Calculated properties

When Mg2Ga2Te2Se3 (space group P-3m1) (carriers: holes) is calculated with PBEsol, with HSE06's band energies, the acoustic-phonon share of the inverse hole mobility 1/μ_h (nearest 5%) is 0.00 % and the hole density-of-states effective mass (HSE06 bands) is 0.56 mₑ.
We ran PBEsol, with HSE06's band energies on stibnite antimony trisulfide and found that its acoustic-phonon share of the inverse hole mobility 1/μ_h (nearest 5%) is 5 %, its hole transport relaxation time τ_h is 19 fs, its mobility of holes along the most favourable axis, computed using full matrix elements is 60 cm² V⁻¹ s⁻¹, its p-type Seebeck coefficient magnitude predicted by that model for 10¹⁸ carriers/cm³ is 390 μV K⁻¹, its hole density-of-states effective mass (HSE06 bands) is 0.65 mₑ and its weighted hole mobility μ(m*_DOS/m_e)^(3/2) is 24 cm² V⁻¹ s⁻¹.
When ilmenite-type sodium niobate is calculated with PBEsol, with HSE06's band energies, the acoustic-phonon share of the inverse hole mobility 1/μ_h (nearest 5%) is 5 %, the hole transport relaxation time τ_h is 4 fs, the mobility of holes in the c direction for tetragonal, trigonal or hexagonal symmetry is 1 cm² V⁻¹ s⁻¹, the mobility of holes along the most favourable axis, computed using full matrix elements is 3 cm² V⁻¹ s⁻¹, the p-type Seebeck coefficient magnitude predicted by that model for 10¹⁸ carriers/cm³ is 780 μV K⁻¹ and the hole density-of-states effective mass (HSE06 bands) is 14.83 mₑ.
We ran PBEsol, with HSE06's band energies on RhAsS (space group P2_13) and found that its acoustic-phonon share of the inverse hole mobility 1/μ_h (nearest 5%) is 5 %, its hole transport relaxation time τ_h is 84 fs, its mobility of holes along the most favourable axis, computed using full matrix elements is 370 cm² V⁻¹ s⁻¹, its p-type Seebeck coefficient magnitude predicted by that model for 10¹⁸ carriers/cm³ is 480 μV K⁻¹, its hole density-of-states effective mass (HSE06 bands) is 1.52 mₑ and its weighted hole mobility μ(m*_DOS/m_e)^(3/2) is 690 cm² V⁻¹ s⁻¹.